First-principles data

* Pd substituted at the Cu position in non-crystalline Cu50Zr50, mean value over the sites sampled: r2SCAN (remark: not checked against measurements; a learned potential made the glass; some hops end in hardly any well; sites were chosen for an easy hop of the host's atom) hopping barrier to a neighbouring vacant Cu site 0.76 eV
* B on Cu's site in amorphous Cu50Zr50, mean over sites: r2SCAN (remark: not checked against measurements; a learned potential made the glass; only 2 sites gave a value; sites were chosen for an easy hop of the host's atom) hopping barrier to a neighbouring vacant Cu site 1.16 eV